mBEEF run on hexagonal Cr3N in No. 182 finished: density of electronic states g(E) within roughly 0.2 eV on either side of the Fermi level = 0.918 states/eV per atom
WC run on hR24-WB3(10-10) surface in No. 166, slab thickness = 7.5 Å finished: density of electronic states g(E) within roughly 0.2 eV on either side of the Fermi level = 0.306 states/eV per atom
HSE run on tetragonal AlCu2Ni(1 0 0) surface in No. 119, slab thickness = 5.4 Å (remark: doubtful) finished: density of electronic states g(E) within roughly 0.2 eV on either side of the Fermi level = 0.333 states/eV per atom
LDA run on tetragonal Al5Fe3 in No. 123 finished: density of electronic states g(E) within roughly 0.2 eV on either side of the Fermi level = 0.634 states/eV per atom
r2SCAN+rVV10 run on tetragonal AlZr4(0 0 1) surface in No. 87, slab thickness = 4.2 Å finished: density of electronic states g(E) within roughly 0.2 eV on either side of the Fermi level = 1.303 states/eV per atom
vdW-DF-C09 run on tetragonal GaZnCuIr in No. 119 finished: density of electronic states g(E) within roughly 0.2 eV on either side of the Fermi level = 0.303 states/eV per atom, mean carrier speed at the Fermi energy = 7.455 10⁵ m/s
HSE03 run on tetragonal Cu2GdGe2 in No. 139 finished: density of electronic states g(E) within roughly 0.2 eV on either side of the Fermi level = 0.201 states/eV per atom, spin polarization ratio near the Fermi energy = -2.51 %, highest spin magnetic moment among all atomic sites = 7.112 μB
GGA-PBEsol run on Co4PdNi in Amm2, (010) surface, 6.4 Å film finished: density of electronic states g(E) within roughly 0.2 eV on either side of the Fermi level = 1.186 states/eV per atom, spin polarization ratio near the Fermi energy = -71.70 %, highest spin magnetic moment among all atomic sites = 2.001 μB
HSE run on tetragonal Co4LaCaP4(1 0 1) surface in No. 123, slab thickness = 3.5 Å finished: density of electronic states g(E) within roughly 0.2 eV on either side of the Fermi level = 0.201 states/eV per atom, spin polarization ratio near the Fermi energy = 96.07 %, highest spin magnetic moment among all atomic sites = 1.419 μB
HSE12 run on cubic PuSb(0 0 1) surface in No. 225, slab thickness = 12.3 Å finished: density of electronic states g(E) within roughly 0.2 eV on either side of the Fermi level = 0.103 states/eV per atom, spin polarization ratio near the Fermi energy = 78.15 %, highest spin magnetic moment among all atomic sites = 4.873 μB
r²SCAN run on MnCo3Ga4 in P4/mmm, (110) surface, 9.9 Å film finished: density of electronic states g(E) within roughly 0.2 eV on either side of the Fermi level = 0.435 states/eV per atom, spin polarization ratio near the Fermi energy = -10.30 %, highest spin magnetic moment among all atomic sites = 4.105 μB
TM run on tetragonal AgAuScY(1 1 0) surface in No. 99, slab thickness = 7.3 Å finished: density of electronic states g(E) within roughly 0.2 eV on either side of the Fermi level = 0.994 states/eV per atom
GGA-PBEsol run on tetragonal CuSrGe(1 1 0) surface in No. 109, slab thickness = 7.6 Å finished: density of electronic states g(E) within roughly 0.2 eV on either side of the Fermi level = 0.663 states/eV per atom
LDA run on YCu2Ga2 in P4/nmm, (100) surface, 6.1 Å film finished: density of electronic states g(E) within roughly 0.2 eV on either side of the Fermi level = 0.692 states/eV per atom
TASK run on Sc2As in P4/nmm finished: density of electronic states g(E) within roughly 0.2 eV on either side of the Fermi level = 0.703 states/eV per atom
GGA-PBEsol run on ordered Ba0.5Sr0.5, (10-10) slab, approximately 11 Å thick, with Eu on the outermost Ba sites finished: density of electronic states g(E) within roughly 0.2 eV on either side of the Fermi level = 1.532 states/eV per atom, spin polarization ratio near the Fermi energy = 9.89 %, highest spin magnetic moment among all atomic sites = 7.195 μB